[RPBE on rescaled r2SCAN geometries] iridium [Fm-3m], suspended (111)-oriented film, 1.11 nm in thickness,, 5 layers of atoms, upper face decorated with ordered chlorine adatoms at an areal density of 7.8 nm⁻² (remark: this method missed its lab check on elements' work functions): electron work function W, mean of the top and bottom sides = 5.56 eV
[PBEsol on rescaled r2SCAN geometries] ruthenium metal [P6_3/mmc], unsupported nanowire of diameter 0.44 nm with its axis along [2-1-10], made, 3 atoms per period (remark: this method missed its lab check on elements' work functions): work function Φ = 4.40 eV